DFT results

r2SCAN meta-GGA run on Mo26U (Im-3m, no. 229) finished: net spin moment = 0.00 μ_B/atom
r2SCAN meta-GGA run on AlFe (P4/mmm, no. 123) finished: net spin moment = 0.00 μ_B/atom
r2SCAN+U run on Cr7LaCa7SiO32 (I222, no. 23) (remark: the magnetic order is undecided) finished: net spin moment = 0.02 μ_B/atom
r2SCAN meta-GGA run on GaMg6NaS8 (Fm-3m, no. 225) finished: net spin moment = 0.00 μ_B/atom
r2SCAN meta-GGA run on BiGa2Au2Pt4Mg3 (I4/mmm, no. 139) finished: net spin moment = 0.00 μ_B/atom
r2SCAN+rVV10 run on CdNa2F4 (Fd-3m, no. 227) finished: net spin moment = 0.00 μ_B/atom
r2SCAN meta-GGA run on MoZr6GdO16 (I422, no. 97) (remark: the magnetic order is undecided) finished: net spin moment = 0.33 μ_B/atom
DFT (PBEsol) run on Os3Re (P63/mmc, no. 194) finished: net spin moment = 0.00 μ_B/atom